Computed values

r2SCAN+rVV10 run on a-InGaZnO4 terminated by OH at an areal density of 6.9 nm⁻², loss peak (mostly the O-H stretch of OH bonded to Ga and In; the higher in wavenumber of 2 such) in the infrared difference spectrum (after less before, reacting groups only, field normal to the surface, 20 cm-1 line width) of the step O-H* + AlMe3 → O-AlMe2* + CH4, A_cell = 1.2 nm² (remark: not checked against measurements; one small patch, and a learned potential made the glass; the product may have lower forms) finished: IR intensity loss per cell (equivalent single line of the same peak height) = 5.2 km/mol
r2SCAN+rVV10 run on (0001)-oriented α-Al2O3 with a hydroxylated surface (15.3 bridging OH sites/nm²), loss peak (mostly the O-H stretch of OH bonded to two Al; the higher in wavenumber of 2 such) in the infrared difference spectrum (after less before, reacting groups only, field normal to the surface, 20 cm-1 line width) of the step O-H* + Ru(EtCp)2 → O-Ru(EtCp)* + EtCpH, A_cell = 1.4 nm² (remark: not checked against measurements; the product may have lower forms) finished: IR intensity loss per cell (equivalent single line of the same peak height) = 25 km/mol
r2SCAN+rVV10 run on α-cristobalite SiO2(101) with 4.9 single silanols per nm², loss peak (mostly the antisymmetric deformation of CH3 bonded to Si) in the infrared difference spectrum (after less before, reacting groups only, field normal to the surface, 20 cm-1 line width) of the step O-SiMe3* + InMe3 → O-InMe2* + SiMe4 (earlier: SiMe3(NMe2) binds at O-H and loses NMe2 as HNMe2), 1.6 nm² cell (remark: not checked against measurements; the product may have lower forms) finished: IR intensity loss per cell (equivalent single line of the same peak height) = 6.6 km/mol
r2SCAN+rVV10 run on uncovered (111) face of iridium, loss peak (mostly the antisymmetric C-H stretch of CH3 bonded to Si) in the infrared difference spectrum (after less before, reacting groups only, field normal to the surface, 20 cm-1 line width) of the step Cl* + SiMe3* → SiMe3Cl (earlier: SiMe3Cl dissociates at its bond to Cl), A_cell = 1.0 nm² (remark: not checked against measurements; the product may have lower forms) finished: IR intensity loss per cell (equivalent single line of the same peak height) = 23 km/mol
r2SCAN+rVV10 run on otherwise clean Si0.75Ge0.25(001)-2×1, loss peak (mostly the Si-H stretch of SiH bonded to three Si) in the infrared difference spectrum (after less before, reacting groups only, field normal to the surface, 20 cm-1 line width) of the step Cl* + H* → HCl(g) (at the two atoms of one dimer (Si-Cl and Si-H)), 2.4 nm² cell (remark: not checked against measurements; the product may have lower forms) finished: IR intensity loss per cell (equivalent single line of the same peak height) = 12 km/mol
r2SCAN+rVV10 run on aminated m-HfO2(001) (bridging NH2: 3.8 nm⁻², bridging OH: 3.8 nm⁻²), loss peak (mostly the symmetric N-H stretch of NH2 bonded to two Hf) in the infrared difference spectrum (after less before, reacting groups only, field normal to the surface, 20 cm-1 line width) of the step N-H* + HfCl4 → N-HfCl3* + HCl, A_cell = 1.1 nm² (remark: not checked against measurements; the product may have lower forms) finished: IR intensity loss per cell (equivalent single line of the same peak height) = 4.2 km/mol
r2SCAN+rVV10 run on uncovered (110) face of molybdenum, loss peak (mostly the C-H stretch of CH3 bonded to C; the lower in wavenumber of 2 such) in the infrared difference spectrum (after less before, reacting groups only, field normal to the surface, 20 cm-1 line width) of the step Et* + H* → C2H6 (earlier: C2H6 dissociates at a bond to H), A_cell = 1.1 nm² (remark: not checked against measurements; the product may have lower forms) finished: IR intensity loss per cell (equivalent single line of the same peak height) = 9.9 km/mol
r2SCAN+rVV10 run on Ge(110) slab with H atoms on the remaining surface sites, loss peak (mostly the Ge-H stretch of GeH bonded to three Ge) in the infrared difference spectrum (after less before, reacting groups only, field normal to the surface, 20 cm-1 line width) of the step SiH4(g) → SiH3* + H* (at two bonded surface atoms (bare Ge and bare Ge)), A_cell = 1.4 nm² (remark: not checked against measurements; the product may have lower forms) finished: IR intensity loss per cell (equivalent single line of the same peak height) = 17 km/mol